First-principles data

Formula	Space group	System	Theory	Remark	Result	expt.
3-layer stack of WSi2N4 in AbBcBbA BcCaCcB CaAbAaC stacking	-	bottom-up stacking notation, uppercase anions	rev-vdW-DF2 with spin-orbit coupling	not checked against measurements	Ev(Γ) vs. top-surface vacuum level -5.080 eV; projected weight of the highest-energy valence band state on layer 1 from the bottom 90 %; projected weight of the highest-energy valence band state on layer 2 from the bottom 10 %; projected weight of the highest-energy valence band state on layer 3 from the bottom 0.00 %; energy of the conduction band bottom at K with the top-side vacuum level set to zero -3.319 eV; proportion of the conduction-band-edge state localised in layer 1 from the bottom 0.00 %	-
bare Mo(110)	-	reaction Et2S2 → C2H5S* + C2H5S* (Et2S2 = diethyl disulfide), 1.12 nm² cell, gas at 10 Pa	transition-state theory on optB88-vdW//r2SCAN+rVV10	r2SCAN+rVV10 missed its lab check on sticking probabilities; an upper limit; no saddle was found	log10(net TOF / s⁻¹) at 150 °C, without competing reactions 4.4; log10(net TOF / s⁻¹) at 250 °C, without competing reactions 4.3; log10(net TOF / s⁻¹) at 350 °C, without competing reactions 4.3; log10(net TOF / s⁻¹) at 450 °C, without competing reactions 4.2	-
amorphous In-Ga-Zn oxide (In:Ga:Zn = 4:2:3)	-	O atom (bonded to 2 In, 1 Ga and 1 Zn at 1.92 to 2.38 Å), defect-free, quenched sample 6	HSE06 on r2SCAN geometries	such values missed their lab check; a learned potential made the glass	electric quadrupole coupling constant C_Q of the O-17 nucleus 4.50 MHz	-
FE BaTiO3 (tetragonal, P4mm, (001) orientation) between the Ir-terminated faces of two IrAl(001) electrodes shorted together	-	16 cation planes thick, ending in TiO2 below and BaO above, CsCl-type IrAl strained to fit the film, abrupt single-domain model, polarized toward the top interface	LDA on r2SCAN+rVV10 geometries	the same calculation in HSE06 missed its lab check; the electrode is strained by up to 6.2%; a band edge may be pinned at the Fermi level	electron barrier height for polarization directed away from the interface 0.21 eV; Schottky barrier for electrons ΦBn (P toward the contact) 0.53 eV; Φp (P pointing away from the interface) 1.57 eV; p-type SBH (polarization into the interface) 1.25 eV	-
Ru(EtCp)2 adsorbed on β-Si3N4(0001) with 6.0 OH and 6.0 NH per nm²	-	not dissociated, surface concentration 0.67E14 cm-2	ωB97M-V//r2SCAN+rVV10	not checked against measurements; the surface is metastable, as it has a lower form	E_ads (negative for stable adsorption) -0.92 eV	-
Si(100)-(2×1) slab fully H-capped at the dimers, one H per dimer atom	-	etch step (*Si)2(*SiH)SiH + H2O2(g) → (*Si)2(*SiH)Si(OH) + H2O(g) (H2O2 replacing H), periodic surface cell, 1.18 nm² in area	RPBE//r2SCAN+rVV10	not checked against measurements	net reaction energy including product desorption, relative to the separated reactants -3.88 eV	-
low-density amorphous SiO2	-	one triplet O2 molecule, lowest-energy solute site in one amorphous cell, centred 3.15 Å from the nearest atom of the solute-free host, minimum solute–host separation r(O–O) = 3.11 Å	rev-vdW-DF2 on r2SCAN+rVV10 geometries	not checked against measurements; the glass is a bond-switching model; the search can miss sites where the gas takes an electron or reacts	solution energy E_sol (gas-phase reference, negative = bound) -0.25 eV	-
monoclinic hafnium oxide	P21/c	Cd_{Hf} defect, net magnetization 1 μB (q = +1), 0 μB (q = 0)	DD-r2SCAN	the same atoms are lower as another defect; the carrier changes its orbital on the way; the host also self-traps holes; such barriers missed their lab check, and real ones can be far lower	Marcus-theory energy barrier to hole capture, initial charge 0 0.00 eV	-
rutile TiO2 with 1 Al_Ti and 1 H_i per 8-f.u. cell	-	-2% biaxially strained (110) film, most favorable arrangement found, P1 structure, a ≤ b in the ideal rutile setting	PBEsol on r2SCAN+rVV10 geometries	this method missed its lab check	optical dielectric constant ε_opt (E ∥ a) 6.26; ε∞ (E ∥ b) 6.37; ε∞ (E ∥ c) 7.29	-
gas-phase formation of In(C2H5)F2 and Zn(C2H5)F from InF3 and Zn(C2H5)2 via ligand exchange	-	-	CCSD(T)//ωB97X-D3(BJ)	not checked against measurements	ΔrH(298 K) -79.0 kJ/mol	-
interstitial-type H defect near the boundary of non-crystalline HfO2 on non-crystalline SiO2	-	4.0 Å deep in the amorphous HfO2 measured from interface #2, number of bonds: 1 to O for charge +1 e, 3 to Hf for charge -1 e	r2SCAN	one site in one model; a metastable level in HSE06; the H stays a proton, with its electrons on the stack's own atoms; not converged with the cell's size; its depth differs with its charge; the same calculation in HSE06 missed its lab check	(0/-1) charge transition level above the VBM of amorphous HfO2 2.19 eV	-
gas-phase reaction AlMe3(thf) → AlMe3 + THF	-	thf: tetrahydrofuran	a collision-limit estimate on ωB97M-V//PBE0-D3(BJ)	not checked against measurements	log10 of the upper limit to the high-pressure-limit rate constant (s⁻¹) at 200 °C 8.1; log10 of the upper limit to the high-pressure-limit rate constant (s⁻¹) at 300 °C 9.8; log10 of the upper limit to the high-pressure-limit rate constant (s⁻¹) at 400 °C 11.0	-
Ru(0001) with one hcp-bound O atom per four top-layer Ru atoms (2×2 periodicity)	-	Ru atom (bonded to 10 C) of intact adsorbed (benzene)(1,3-cyclohexadiene)ruthenium, surface coverage 0.99 nm⁻²	r2SCAN on r2SCAN+rVV10 geometries	-	Bader charge on Ru in the ground state 0.63 e; Bader charge of Ru with the core hole (hole charge included) 0.31 e; gain in QTAIM electron population of the adsorbate due to the core hole (exaggerates the charge transfer) 0.53	-
amorphous InGaZnO4 with a surface OH density of 6.9 nm⁻²	-	surface O atom (bonded to H and Ga, and to Ti of the adsorbate; 0.9 Å below the adsorbate-free surface's top heavy atom) beside the adsorbed product of the step O-H* + TiCl4 → O-TiCl3* + HCl, surface coverage 0.86 nm⁻²	r2SCAN+rVV10	one small patch, and a learned potential made the glass; the surface is metastable, as it has a lower form; the product may have lower forms	bonded O–H distance 0.97 Å; bonded O–Ga distance 1.94 Å; oxygen–titanium bond distance to the adsorbate 2.03 Å	-
4H-SiC:P (P63mc, 1.56% of Si sites, [P] = 7.6×10²⁰ cm⁻³)	-	neutral dopant in a periodic supercell, quasi-cubic site with 4 C neighbors, undoped r2SCAN lattice parameters, 3m site symmetry, without SOC	r2SCAN	not checked against measurements; another form is close in energy, and other methods may prefer it	height of the Fermi level above the conduction band bottom 0.270 eV	-
Pt2In3	P-3m1	-	r2SCAN	-	unit-cell edge length a 4.569 Å; unit-cell edge length c 5.566 Å	a = 4.53, c = 5.51 Å (D5_13)
CH3CH(CH3)N* on Al-terminated θ-CuAl2(001)	-	-	optB88-vdW//rev-vdW-DF2	the same calculation in rev-vdW-DF2 missed its lab check	energy of formation from CH4(g), NH3(g) and H2(g) 0.38 eV	-
3-atom Mo cluster on bare Si0.5Ge0.5(100), with buckled dimers (p(2×2))	-	most favorable lying-down configuration	r2SCAN+rVV10	an atom lies within the surface; the flat form isn't level	closest Mo···Mo contact within the cluster 2.34 Å; nearest-neighbor distance to a surface Si atom 2.50 Å; net Bader charge of the cluster 1.17 e; Hirshfeld net spin population N↑ − N↓ of the cluster 0.0 Bohr magnetons; adhesion energy relative to the free cluster frozen in its supported geometry (positive = bound) 9.37 eV	-
8-cation-layer α-Al2O3(0001) slab (corundum, R-3c) in vacuum	-	bare slab, lateral cell dimensions optimized, areas based on the original cut, indices in the 4.8 × 4.8 × 13.0 Å basis	r2SCAN+rVV10	this method missed its lab check	interlayer relaxation between cation layers 1 and 2 relative to the bulk (numbered from the surface, averaged over both faces) -21.3 %; interlayer relaxation between cation layers 2 and 3 relative to the bulk (numbered from the surface, averaged over both faces) 2.8 %; interlayer relaxation between cation layers 3 and 4 relative to the bulk (numbered from the surface, averaged over both faces) 0.3 %; interlayer relaxation between cation layers 4 and 5 relative to the bulk (numbered from the surface, averaged over both faces) -1.0 %	-
SiMe3(NMe2) adsorbed on bare rutile TiO2(110)	-	coverage 0.87 per nm², intact	r2SCAN+rVV10	-	shortest bond from adsorbate N to surface Ti 2.62 Å; largest change in Si–N bond distance upon adsorption 0.090 Å; largest change in C–N bond distance upon adsorption 0.036 Å; largest change in Si–C bond distance upon adsorption -0.013 Å	-
CH3CH2CH* → CH3CH2C* + H* on the Si-terminated TaSi2(10-12) surface	-	-	RPBE//rev-vdW-DF2	not checked against measurements	reaction energy for separately adsorbed reactants and products -0.15 eV	-
wurtzite GaN doped with 16.7% Lu on the cation sites	-	(0001) thin film under +3% biaxial strain, one quasirandom Ga40Lu8N48 supercell, monodomain state	LDA	not checked against measurements	e33 piezoelectric coefficient 2.00 C/m²; e31 piezoelectric coefficient -0.36 C/m²; e15 piezoelectric coefficient -0.15 C/m²; effective thin-film piezoelectric coefficient e31,f -1.22 C/m²	-
4L-MoS2 in the AbA/CaC/BcB/CbC configuration	-	bottom-up stacking notation, uppercase anions	rev-vdW-DF2 with spin-orbit coupling	not checked against measurements	mean on-site electrostatic potential of layer 2 with respect to that of layer 1 (layers labeled from the bottom) 71.3 mV; mean on-site electrostatic potential of layer 3 with respect to that of layer 2 (layers labeled from the bottom) 61.6 mV; mean on-site electrostatic potential of layer 4 with respect to that of layer 3 (layers labeled from the bottom) -9.0 mV	-
hexagonal wurtzite ZnO(0001) surface hydroxylated with 5.6 bridge-bonded OH per nm²	-	reaction O-H* + AlCl3 → O-AlCl2* + HCl (first ligand exchange), slab model with a 1.08 nm² lateral cell	ωB97M-V//r2SCAN+rVV10	not checked against measurements; a more strongly bound state lies off this path; the polar slab has an unscreened field	E_ads of the unreacted molecule (negative = bound) -3.78 eV	-